Simulation summary

With transition-state theory on optB88-vdW//r²SCAN+rVV10 (no better than guessing on published processes), we obtain for the initial uptake of bis(ethylcyclopentadienyl)ruthenium after the inhibitor pivalic acid (100 Pa; a full layer wherever it stays) on bare TiN(100) versus amorphous Si3N4 with 4.3 NH2 and 4.3 NH per nm² (precursor at 10 Pa) (remark: r2SCAN+rVV10 missed its lab check on sticking probabilities; first steps on ideal surfaces, not a film's selectivity; one patch of a glass that a learned potential made; the limits are for a further step that takes 1 s or no time; the slab has a lower form; this approach missed its lab check on selectivity; uptake on Si3N4 may be too low; uptake on TiN(100) may be too low) a lower bound of log10 of the TiN(100)-to-Si3N4 uptake-rate ratio at 150 °C of 72.3, a lower bound of log10 of the TiN(100)-to-Si3N4 uptake-rate ratio at 250 °C of 58.5, a lower bound of log10 of the TiN(100)-to-Si3N4 uptake-rate ratio at 350 °C of 49.2, an upper estimate of the log10 relative uptake rate, TiN (100) versus Si3N4, at 150 °C of 78.7, an upper estimate of the log10 relative uptake rate, TiN (100) versus Si3N4, at 250 °C of 63.7 and an upper estimate of the log10 relative uptake rate, TiN (100) versus Si3N4, at 350 °C of 53.6.